{"compound": "Ta-W-Co compound TaWCo6", "space_group": "P-6m2", "system": "Ni-on-Co substitution (Ni_Co) (site 2 of 2), 5.56% Ni", "method": "GGA-PBE", "electronic density of states near the Fermi level (within about 0.4 eV) [states/eV per atom]": 0.849, "spin polarization ratio near the Fermi energy [%]": -15.71, "net spin magnetisation per cell [μB]": 6.521, "maximum site-projected spin moment [μB]": 0.501}
{"compound": "ScAlO3 perovskite", "space_group": "Pnma", "system": "As-on-O substitution (As_O) (site 1 of 2), 4.17% As", "method": "r2SCAN meta-GGA", "remark": "doubtful", "net spin magnetisation per cell [μB]": 1}
{"compound": "TaWGe2Si2", "system": "(100) film, about 8 Å thick (on the ordered crystal's own axes), with Zr for the outermost Ge", "method": "rev-vdW-DF2", "calculated band gap [eV]": 0.00}
{"compound": "tantalum niobium carbide (TaNbC2)", "space_group": "R-3m", "system": "W-on-Ta substitution (W_Ta), 1 in 8", "method": "r2SCAN meta-GGA", "lattice parameter a [Å]": 3.159, "c-axis length [Å]": 30.95, "average bond length at the dopant site (6 nearest neighbors) [Å]": 2.221, "lattice volume change on a per-atom basis [%]": -0.468}
{"compound": "potassium molybdenum telluride (KMo3Te3)", "space_group": "P63/m", "system": "W-on-Mo substitution (W_Mo), 8.33% W", "method": "HSE06 hybrid DFT", "calculated largest gap near EF [eV]": 0.344, "calculated E_LUMO − E_HOMO [eV]": 0.344}
{"compound": "Y2TaNbO8", "space_group": "C2", "system": "Br substituting for O (site 1 of 4), 1 in 16", "method": "DFT-LDA", "remark": "doubtful: it includes the strain energy of another functional's geometry", "substitution energy [eV]": 5.89}
{"compound": "Ti-Nb-W-Al compound TiNbW2Al12", "space_group": "I4/mmm", "system": "neutral Ti-on-W antisite defect (Ti_W), 32-atom cell, from the pure elements", "method": "GGA-PBEsol", "defect formation enthalpy ΔHf [eV]": -1.32}
{"compound": "Se", "space_group": "P3121", "system": "neutral Se vacancy (V_Se), 27-atom cell, from the pure elements", "method": "GGA-PBEsol", "remark": "doubtful", "defect formation enthalpy ΔHf [eV]": 1.01}
{"compound": "scandium indium aluminum nitride (Sc3InAlN5)", "space_group": "I4mm", "system": "C-on-N substitution (C_N) (next to 4 In and 2 Sc), 10% C", "method": "GGA-PBEsol", "calculated E_LUMO − E_HOMO [eV]": 0.000}
{"compound": "scandium indium aluminum oxide (Sc2InAlO6)", "space_group": "R3", "system": "Er-on-Sc substitution (Er_Sc) (site 2 of 2), 1 in 8", "method": "r2SCAN meta-GGA", "net spin magnetisation per cell [μB]": 3, "maximum site-projected spin moment [μB]": 2.943}
{"compound": "SnGeSi2O8", "space_group": "Pm", "method": "r2SCAN meta-GGA", "cell volume per atom [Å^3/atom]": 9.2}
{"compound": "In3Al2PAs4", "space_group": "Cm", "system": "(010) facet, 8.4 Å film", "method": "GGA-PBE", "surface formation energy [J/m²]": 0.55}